Simulation summary

With GGA-PBEsol, we obtain for the band of the Si-Si stretch of SiH3 bonded to Si (mixed with the motion of the slab's own bonds; one mode per cell) at the reacting site after the step SiH4(g) → SiH3* + H* (at the two atoms of one dimer (bare Si and bare Si)) on clean Si0.25Ge0.75(001)-2×1 (2.5 nm² cell) (remark: not checked against measurements; the product may have lower forms; rough, from few k-points) an I_IR per cell (in-plane, x + y) of 0.3 km/mol. With optB88-vdW//r²SCAN+rVV10, we obtain for tricarbonyl(trimethylenemethane)ruthenium adsorbed on a full inhibitor layer of CF3COOH (bound by CF3COOH + OH* → C2O2F3* + H2O; 3.4 per nm²), less one molecule per cell, on non-crystalline SiO2 with 4.1 surface OH groups per square nanometer (1.45 nm² cell) (remark: not checked against measurements; one patch of a glass that a learned potential made; the slab has a lower form) an adsorption energy of the intact molecule, negative when bound of -0.80 eV. Calculations on Ru dissolved in NNb2 (space group P-31m, trigonal) (rich limits set by the pure elements or spontaneous vacancies, ignoring other compounds) with PBEsol on r²SCAN geometries (remark: not checked against measurements; a lower, disordered structure isn't counted; this route is in doubt) yield a Q_int (equilibrium, Nb-rich, from the most stable site) of 4.37 eV and a Q_int (equilibrium, N-rich, from the most stable site) of 5.97 eV. With vdW-DF2, we obtain for N,N'-diisopropyl-N'',N''-dimethylguanidine adsorbed on bare Cu(111) (coverage 0.67 per nm², intact) a closest bonding distance of adsorbate N to surface Cu of 2.13 Å. With PBEsol on r²SCAN geometries, we obtain for the intrinsic stacking fault on (111) in BAs (space group F-43m) a fault-induced potential step ΔV (electron potential energy), crossing towards the cation face of -0.061 eV. Calculations on one excess Sb atom in organosilicate low-k dielectric (SiCOH) with 1/4 of bridges as CH2 (charge +3, mean over cells' lowest sites) with r²SCAN (remark: the glass is a bond-switching model) yield a Q_B(Sb) of 1.82 e and a total spin moment of the cell of 0 Bohr magnetons. Calculations on the (100) face of bcc molybdenum carrying 8.2 C atoms/nm² annealed from a random as-deposited configuration (mean of 2 samples, 159 Å² surface cell) with r²SCAN (remark: not checked against measurements; the bare face reconstructs in this cell) yield a k∥-conserving fraction of electron reflection of 0.42 and an interband reflection probability of electrons of 0.40. Calculations on an O atom (neighbours In at 2.17 Å (which has 6 O), In at 2.18 Å (5 O), In at 2.19 Å (5 O), In at 2.24 Å (6 O)) in non-crystalline In–Ga–Zn oxide with [In]:[Ga]:[Zn] = 2:1:1 (defect-free, quenched sample 3, 1 eV broadening, energy scale calibrated to ZnO's measured peak) with r²SCAN with a full core hole (remark: such values missed their lab check; a learned potential made the glass) yield an oxygen K-edge XAS onset (0.25 Mb cross-section threshold) of 531.61 eV, a centroid energy of the O K-edge absorption spectrum between 528 and 548 eV of 538.26 eV, a location of the 1st of 5 maxima in the O K-edge absorption cross-section of 533.3 eV, an absorption peak position E_peak at the O K edge (peak 2 of 5) of 535.2 eV, an O K-edge XANES peak position (peak 3 of 5) of 538.2 eV and a position of the 4th of 5 absorption peaks at the O K edge of 543.3 eV. Calculations on a Zn atom (bonded to 4 O; 3.43 Å from the defect) at an O vacancy holding one H (charge +1; as H on metal; the missing O was bonded to 4 Zn; nearest metals Zn at 2.1 Å, Zn at 2.3 Å, Zn at 2.4 Å, Zn at 2.6 Å and Zn at 3.3 Å) in non-crystalline In–Ga–Zn oxide with [In]:[Ga]:[Zn] = 1:1:4 with HSE06 on r²SCAN geometries (remark: such values missed their lab check; a learned potential made the glass; includes a lasting rearrangement of the glass; the sign means little, as η is near 1) yield a C_Q(⁶⁷Zn) of 14.9 MHz. Calculations on BMe3 adsorbed on amorphous Al2O3 with 7.2 OH per nm² (coverage 0.90 per nm², intact) with rev-vdW-DF2//r²SCAN+rVV10 (remark: not checked against measurements; one small patch, and a learned potential made the glass; the surface is metastable, as it has a lower form) yield an adsorption energy E_ads (negative = exothermic) of -0.89 eV. Calculations on Ge-alloyed polar Pca2₁ ZrO2 with Ge on 6.25% of cation sites (stress-free, one quasi-random Zr30Ge2O64 cell, uniform polarization reversal with the polar and spacer layers swapping roles) with LDA (remark: not checked against measurements) yield an energy barrier for polarization reversal of 14.6 meV per formula unit, an end-point energy difference of the switching path (final minus initial) at fixed dopant arrangement of 0.0 meV per formula unit and a P_s along c (ΔP/2) of 47.5 μC/cm². With rev-vdW-DF2, we obtain for the reaction NiCl* + H* → Ni* + HCl* on Ni-terminated δ-Ni2Si(100) (axes b < a < c) (remark: this method puts whole depositions too far uphill) a reaction energy with each species adsorbed separately of 1.19 eV. With r²SCAN+rVV10+SOC, we obtain for complex of N_Se and an adjacent in-plane V_Se in a free-standing 2H-phase WSe2 monolayer (remark: such values missed their lab check) a (+/0) donor level above the valence band of -0.34 eV, a (+/0) donor level below the conduction band of 1.75 eV, an absolute (+1/0) transition level (vacuum level = 0) of -5.43 eV, a (0/−) acceptor level above the valence band of 0.41 eV, a (0/−) acceptor level below the conduction band of 1.00 eV and an absolute (0/-1) transition level (vacuum level = 0) of -4.67 eV. Calculations on the homogeneous gas reaction SiH(CH3)3 + OH → SiH(CH2)(CH3)2 + H2O (abstraction route) with transition-state theory with Eckart tunneling on PW6B95-D3(BJ)//ωB97X-D3(BJ) yield a log10 k at 100 °C (high-pressure limit, k in cm³ molecule⁻¹ s⁻¹) of -11.5, a log10 k at 200 °C (high-pressure limit, k in cm³ molecule⁻¹ s⁻¹) of -11.7, a log10 k at 300 °C (high-pressure limit, k in cm³ molecule⁻¹ s⁻¹) of -11.8 and a log10 k at 400 °C (high-pressure limit, k in cm³ molecule⁻¹ s⁻¹) of -11.8. With PBE0-D3(BJ), we obtain for gaseous WCl an energy of the broken-symmetry quartet relative to the sextet of 80.3 kJ/mol. Calculations on AsH3 adsorbed on dimerized Si(100)-(2×1) surface saturated with one Cl atom per dimer atom (1.18 nm² cell) with r²SCAN+rVV10 yield a shortest arsenic–chlorine distance, from the molecule to the surface of 3.82 Å.